Q: What does HSE06 on r2SCAN+rVV10 geometries give for wurtzite AlN with Ca on 16.7% of the cation sites and Ti on 16.7% of the cation sites ((0001) film at +2% biaxial strain, one quasi-random Al32Ca8Ti8N48 cell, uniform polarization reversal through the layered hexagonal structure) (remark: not checked against measurements)?
A: The polarization reversal barrier is 217.4 meV per formula unit.

Q: What does TASK give for P on Si's site with added H near the interface of HfO2/SiO2 on Si(001) (3.1 Å into the Si from interface 1, the upper (001) face of Si against SiO2) (remark: one site in one model; one charge is only metastable; the passivant doesn't stay bonded at the defect; the same calculation in HSE06 missed its lab check)?
A: The defect level (+2/+1) above EV of silicon is -0.07 eV, the defect level (+2/0) above EV of silicon is -0.11 eV and the defect level (+1/0) above EV of silicon is -0.15 eV.

Q: What does HSE06-D3(BJ)//r2SCAN+rVV10 give for the reaction Si-H* + Al(acac)3 → Si-Al(acac)2* + Hacac (ligand exchange on a hydrogen-ended surface) on Si(100)-(2×1):H (one H per dimer atom) (1.18 nm² cell) (remark: not checked against measurements; includes a rearrangement after desorption)?
A: The energy of desorption of the volatile reaction product is -0.26 eV.

Q: What does r2SCAN+rVV10//rev-vdW-DF2 give for Rh(cyclo[CCHCHCHCH]) adsorbed on Al/Rh-terminated RhAl(110) precovered with 3.0 Cl per nm² (1.01 nm² cell) (remark: the same calculation in rev-vdW-DF2 missed its lab check on clean surfaces)?
A: The formation energy relative to Rh(s), CH4(g) and H2(g) is 6.68 eV.

Task: estimate the HISS result for Vac_Zr in zircon-type ZrSiO4 (net spin 1 μB at charge -3 and 0 μB at charge -4) (remark: one charge is never the lowest (negative U); such values missed their lab check).
Answer: reorganization energy in charge state -3, from the optimized geometry of charge state -4 1.49 eV, Huang–Rhys factor S for relaxation in charge state -3 from the geometry of charge state -4 29, effective phonon frequency ħΩ for charge state -3 in the -3/-4 configuration coordinate diagram 46 meV, reorganization energy in charge state -4, from the optimized geometry of charge state -3 1.71 eV, Huang–Rhys factor S for relaxation in charge state -4 from the geometry of charge state -3 29 and effective phonon frequency ħΩ for charge state -4 in the -3/-4 configuration coordinate diagram 55 meV

Q: What does B2GP-PLYP-D3(BJ)//ωB97X-D3(BJ) give for gaseous Sn(allyl)Cl3 (name: (allyl)trichlorotin) (remark: not checked against measurements)?
A: The adiabatic IE is 9.05 eV.

Q: What does G0W0@ωB97X-D3(BJ)//ωB97X-D3(BJ) give for gaseous ScCl2(NiPr2) (name: dichloro(diisopropylamido)scandium) (remark: not checked against measurements)?
A: The ionisation energy of occupied level 19, counted from the highest, degenerate levels grouped is 23.4 eV, the ionisation energy of occupied level 20, counted from the highest, degenerate levels grouped is 23.5 eV, the ionisation energy of occupied level 21, counted from the highest, degenerate levels grouped is 25.7 eV, the ionisation energy of occupied level 22, counted from the highest, degenerate levels grouped is 27.8 eV and the ionisation energy of occupied level 23, counted from the highest, degenerate levels grouped is 39.2 eV.

Q: What does r2SCAN+rVV10 give for the band of the antisymmetric N-C stretch of CH3 bonded to N (mixed with the rock of CH3 bonded to N; the higher in wavenumber of 2 such; one mode per cell) at the reacting site after the step SiMe3* → SiMe2* + Me* (earlier: SiMe3(NMe2) dissociates at its bond to NMe2) on bare Ir(111) (1.0 nm² cell) (remark: the product may have lower forms)?
A: The mean length of the bonds involved in the stretch is 1.469 Å, the k∥ (Cartesian, interatomic, along the bond) is 17.7 eV/Å² and the proportion of the band due to the named motion is 55 %.

Task: estimate the rev-vdW-DF2 + harmonic transition-state theory result for out-diffusion of F at Si-terminated C49-TiSi2(021) (axes a < c < b, 1.2 F atoms/nm², from its most stable site 2.37 to 4.73 Å deep to that up to 2.37 Å deep) (remark: not checked against measurements; the real surface would probably be partly covered by its own adatoms; metastable, as a structure with a displaced host atom lies lower; a lower route may have been missed; almost no barrier, so only a formal rate).
Answer: decimal logarithm of the rate constant k in reciprocal seconds at 200 °C 12.7, decimal logarithm of the rate constant k in reciprocal seconds at 300 °C 12.7 and decimal logarithm of the rate constant k in reciprocal seconds at 400 °C 12.7

Q: What does CCSD(T)//ωB97X-D3(BJ) give for the exchange reaction ZrCl4(g) + BBr3(g) → ZrBrCl3(g) + BBr2Cl(g) (remark: not checked against measurements)?
A: The enthalpy of reaction at 298 K is -10.1 kJ/mol.

Task: estimate the r2SCAN result for the recoil ejection of H from the surface of initially clean Mo(110) surface with H at a coverage of 14.3 × 10¹⁴ cm⁻² (kick along the outward normal to the H atom, which has 3 H-Mo bonds to the surface and is outermost, 0.84 nm² cell at 0 K).
Answer: mean hydrogen-molybdenum bond length to the surface before the kick 1.98 Å, net Bader charge of the kicked hydrogen atom prior to recoil -0.41 e and pre-recoil average Bader net charge of the molybdenum atoms bonded to it 0.36 e

Task: estimate the CCSD(T)//ωB97X-D3(BJ) result for the gas-phase dissociative ionization e⁻ + YCl3(SMe2) → YCl2(SMe2)⁺ + Cl + 2 e⁻ (remark: not checked against measurements).
Answer: thermochemical onset at 0 K 11.17 eV

Task: estimate the rev-vdW-DF2 result for the band of the bend of OH bonded to Si (mixed with the Si-O stretch of OH bonded to Si; the highest in wavenumber of 3 such; one mode per cell) at the reacting site after the step O-H* + O-MoCl4* → (O)2MoCl3* + HCl (earlier: MoCl5 binds at O-H and loses Cl as HCl) on amorphous SiO2 surface with 4.1 OH groups per nm² (1.5 nm² cell) (remark: such values missed their lab check in r2SCAN+rVV10; one small patch, and a learned potential made the glass; another conformer than in r2SCAN+rVV10; the product may have lower forms).
Answer: harmonic frequency ω 881 cm⁻¹

Q: What does r2SCAN give for Mo substituting for Al at the Σ3 (112)[1-10] symmetric tilt grain boundary in L12 Al3Sc (substituting for Al 0.3 Å from the boundary plane, one solute atom per 1.64 nm²) (remark: not checked against measurements; the solute relaxes over 1 Å off that site)?
A: The solute binding energy relative to a substitutional site in bulk Al3Sc, negative if bound is 0.09 eV.

Q: What does one-shot HSE06 on r2SCAN+rVV10 orbitals and geometries give for a slab model of the orthorhombic Pca21 Hf0.5Zr0.5O2 (001) surface (free-standing, 8 cation layers) (polar axis c, Hf and Zr in alternate planes, with 1 × (F⁻ added on the positive face and O replaced by F on the negative face) per 26 Å² cell) (remark: not checked against measurements; rough, as the bare film leaves this phase)?
A: The energy of reaction of HF with the clean slab to give surface charges and H2O, per charge pair (negative if downhill) is -0.887 eV.

Task: estimate the r2SCAN result for an In atom (bonded to 6 O; 3.72 Å from the defect) at an O vacancy holding two H (charge +2; as one H on metal and a hydroxyl; the missing O was bonded to 2 Ga and 1 Zn; nearest metals Ga at 1.8 Å, Zn at 1.9 Å, Ga at 2.8 Å, Ga at 3.2 Å and In at 3.5 Å) in amorphous In-Ga-Zn oxide (In:Ga:Zn = 10:1:1) (remark: not checked against measurements; a learned potential made the glass; without the cell's charged background, about 0.2 eV higher per unit of positive charge; with the core hole its sign may differ).
Answer: initial-state In 1s binding energy relative to the average for indium in the defect-free film -0.07 eV and initial-state In 1s core-level binding energy shift relative to the same atom in the defect-free structure 0.17 eV

Task: estimate the PW6B95-D3(BJ)//ωB97X-D3(BJ) result for the gas-phase abstraction Co(tmeda)Cl2 + OH → Co(CH3N(CH3)CH2CHN(CH3)CH3)Cl2 + H2O (tmeda: tetramethylethylenediamine) (remark: the same calculation in ωB97M-V missed its lab check on activation energies; spin-contaminated; part of the path wasn't followed, so the barrier may be higher; a far lower saddle may exist).
Answer: Δ‡H at 298 K (triplet PES, referenced to separated reactants) -5.8 kJ/mol

Task: estimate the r2SCAN ΔSCF on HSE06 geometries result for a Hf atom (bonded to 6 O at 2.08 to 2.19 Å; 2.2 Å from the defect's centre; 3.5 Å into the orthorhombic Hf0.5Zr0.5O2 from the interface) at an O vacancy (charge +1; spin moment 1 μB; 4.5 Å into the orthorhombic Hf0.5Zr0.5O2 from the interface) in a stack of o-phase Hf0.5Zr0.5O2(100) on an amorphous SiO2 layer (remark: atoms' shifts narrowly missed their lab check; one small model of the interface; the alloy is an ordered stand-in; the mean of any spin-split line; includes a move of the unpaired electrons, which photoemission may not show; the frozen core made Hf's shifts 21% too large in test molecules).
Answer: ΔEB(Hf 4f) relative to the same atom in the defect-free system -0.17 eV

Q: What does DD-RSH-CAM give for interstitial Pt in zinc-blende GaSb (F-43m) (remark: a lower state may be missing; a further charge may be stable; this method missed its lab check)?
A: The sole stable charge state is 0.00 e.

Task: estimate the r2SCAN result for an O atom (bonded to 2 In and 2 Zn; 3.62 Å from the defect) at interstitial H (charge +1; as a hydroxyl; nearest metals In at 2.4 Å, In at 2.6 Å, Ga at 3.0 Å, In at 3.1 Å and In at 3.3 Å) in amorphous multicomponent oxide with In, Ga and Zn cations in a mole ratio of 3:2:1 (remark: not checked against measurements; a learned potential made the glass; without the cell's charged background, about 0.2 eV higher per unit of positive charge; with the core hole its sign may differ).
Answer: initial-state O 1s binding energy relative to the average for oxygen in the defect-free film -0.06 eV and initial-state O 1s core-level binding energy shift relative to the same atom in the defect-free structure 0.04 eV

Q: What does RPBE//rev-vdW-DF2 give for the reaction Ni(CH2CHCH2)(Cp)* → Ni(CH2CHCH)(Cp)* + H* on Ni/Si-terminated NiSi(111) precovered with 4.3 I per nm² (1.16 nm² cell) (remark: the layer rearranges into a higher form than its reference, and a lower one may exist; the reactant is unbound in this method, so this means little)?
A: The reaction barrier measured from the adsorbed reactant is 1.05 eV.

Q: What does HSE06-D3(BJ) on r2SCAN+rVV10 geometries give for a single GaS sheet placed on a single polar sheet of CuBiP2S6 (√3×√3 on 1×1 cells, rotated by 30°, the polar layer strained to fit, as the polar layer's dipole switches from away from GaS to toward it) (remark: not checked against measurements)?
A: The shift of the electrostatic potential in the vacuum above relative to that in the vacuum below is 0.614 V.

Task: estimate the rev-vdW-DF2 result for substitutional Co replacing one N atom at a depth of 4.3 Å beneath the TiN(100) surface (remark: this method missed its lab check on pure metals; a lower state may have been missed; a lower magnetic state may have been missed).
Answer: substitution energy (Co taken from ferromagnetic solid Co, N returned to gaseous NH3 minus 3/2 H2) 4.92 eV

Task: estimate the LAK on r2SCAN geometries result for a Ga atom (bonded to 4 O; 1.95 Å from the defect) at an O vacancy with one H 4.4 Å away (charge +1; as H on metal; the missing O was bonded to 2 Ga and 1 Zn; the metals nearest to the vacant site are Ga at 1.8 Å, Ga at 2.0 Å, Zn at 2.7 Å, Zn at 2.9 Å and Zn at 3.2 Å) in InGaZnO4 quenched into the amorphous state at 3 K ps⁻¹ (remark: such values missed their lab check; a learned potential made the glass).
Answer: C_Q(⁷¹Ga) 17.6 MHz